Computed values

Calculations on BaHI (P4/nmm) (+1.12% shear strain between [100] and [001]) with LDA yield an εs of 9.

With PBEsol, we obtain for antiperovskite Sc3BIn (Pm-3m) (remark: doubtful: differences from other cells or methods may come from unequal k-meshes, smearings or other settings) a Voigt–Reuss–Hill shear modulus of 58.10 GPa, a Hill-averaged Young's modulus of 141.4 GPa, a C11 of 171.6 GPa, a C12 of 39.00 GPa, a C44 of 53.18 GPa and a Poisson's ratio from the Hill-averaged bulk and shear moduli of 0.217.

Calculations on YSi2TaO8 (I-4m2) with PBE yield an a of 6.727 Å, a unit-cell edge length c of 5.987 Å, a theoretical density of 5.565 g/cm3, a mean nearest-neighbor separation of 1.732 Å, a shortest center-to-vertex distance in the Ta coordination polyhedron of 2.113 Å and a longest center-to-vertex distance in the Ta coordination polyhedron of 2.185 Å.

Calculations on SnSiGe2 (P-4m2) with LDA yield an average volume per atom of 25 A^3/atom.

Calculations on In2Cu (Fm-3m) (at 20 GPa, starting from the I4/mmm structure) with PBEsol yield a DOS within ~0.2 eV of EF of 0.262 states/eV per atom, an average band velocity magnitude at EF of 13.43 10⁵ m/s and an enthalpy relative to the Fm-3m phase of 0.00 meV/atom.

Calculations on B2 BeCo with PBEsol (remark: without LO-TO splitting) yield an ω_max(Γ) of 545 cm⁻¹.

With PBEsol, we obtain for hexagonal close-packed Cu (P = 9 GPa) a DOS within ~0.2 eV of EF of 0.314 states/eV per atom and an average band velocity magnitude at EF of 10.07 10⁵ m/s.

Calculations on HfTiC2 (C2/m) (+2.4% biaxial strain in the (100) plane) with r2SCAN yield a DOS within ~0.2 eV of EF of 0.131 states/eV per atom and an avg. in-plane stress (+ = tension) of 12.23 GPa.

With SevenNet-0 (machine-learned potential), we obtain for TaMoCN (P3m1) an average volume per atom of 11 A^3/atom.

Calculations on RuFeZn2 (P4/mmm) (P = 6 GPa) with PBEsol (remark: doubtful) yield a net magnetic moment μ of 0.8 μB/atom.

With LDA, we obtain for Mo2Re2SSe7 (P3m1) a DOS within ~0.4 eV of EF of 0.592 states/eV per atom.

With PBEsol, we obtain for RbGaO2 (Fd-3m) (+1% equibiaxial strain in (001)) (remark: doubtful) a perpendicular strain ε⊥ along the (001) normal of -1.688 %.

With PBEsol, we obtain for Cu3In2GaSe6 (P-4m2) a ΔHf of -0.4 eV atom⁻¹.

With LDA, we obtain for In5N2As3 (C2) (-1% biaxial strain in the (001) plane) an average volume per atom of 22 A^3/atom.

Calculations on Ni2In3 (P-3m1) (-1% equibiaxial strain in (0001)) with LDA yield a DOS within ~0.2 eV of EF of 0.320 states/eV per atom and an avg. in-plane stress (+ = tension) of -2.388 GPa.

With PBE, we obtain for Pb2HfSnO6 (I4mm) a calculated direct gap Eg,dir of 2.748 eV.

Calculations on Pb3SnTi2O9 (Cm) with r²SCAN+SOC yield an average volume per atom of 13 A^3/atom.

Calculations on TiTaSi2 (P4/mmm) with LDA yield an average volume per atom of 16 A^3/atom.

With LDA, we obtain for CSi9 (I-4) (remark: doubtful: it includes the strain energy of another functional's geometry) a ΔHf of 0.1 eV atom⁻¹.

With PBEsol, we obtain for Co2PtNi5 (Cmmm) an average volume per atom of 11 A^3/atom.

Calculations on Sc2Bi2As3Br3 (C2/m) with WC yield a calculated Eg of 0.0 eV.

Calculations on ordered Mg0.5Zn0.5O (P3m1) (P3m1 atomic arrangement with 33% mixed pairs) with HSE06@PBE yield a calculated Eg of 3.3 eV. In the lab, Mg0.5Zn0.5O (alloy) shows a band gap of 4.5 eV (film, metastable solid solution).

Calculations on GaVO4 (Pmc21) (-1% equibiaxial strain in (001)) with PBE yield an a of 2.855 Å, a lattice parameter b of 4.844 Å, a unit-cell edge length c of 9.854 Å, a theoretical density of 4.501 g/cm3, a mean nearest-neighbor separation of 1.870 Å and a shortest center-to-vertex distance in the O coordination polyhedron of 1.811 Å.

With PBEsol, we obtain for Fe3Sn (P63/mmc) (no spin) an a of 5.260 Å, a unit-cell edge length c of 4.116 Å, a theoretical density of 9.640 g/cm3 and a mean nearest-neighbor separation of 2.485 Å. Experimentally, Fe3Sn (D0_19, P63/mmc) has a = 5.44, c = 4.36 Å (oxygen-stabilised phase).